First-principles data

## Co (cobalt metal) [P63/mmc], cleavage through a sheet of Sc on Co sites in the (0001) plane, 1 Sc per 4 primitive in-plane unit cells (planar density 4.78 × 10¹⁴ cm⁻²), electrically neutral cell, fracture plane between layers initially 1.98 Å apart
r2SCAN on rescaled PBEsol geometries results
remark: the same calculation in PBEsol missed its lab check
E_seg per Sc atom (bulk → relaxed cleavage surface, negative values weaken cohesion): -1.35 eV
relative change in relaxed W_sep vs. the pure crystal: -23.4 %

## Al (aluminium) [Fm-3m], cleavage through a sheet of Sc on Al sites in the (111) plane, 1 Sc per 4 primitive in-plane unit cells (planar density 3.63 × 10¹⁴ cm⁻²), electrically neutral cell, fracture plane between layers initially 2.30 Å apart
PBEsol on rescaled r2SCAN geometries results
remark: the same calculation in r2SCAN missed its lab check
E_seg per Sc atom (bulk → relaxed cleavage surface, negative values weaken cohesion): 0.18 eV
relative change in relaxed W_sep vs. the pure crystal: 5.2 %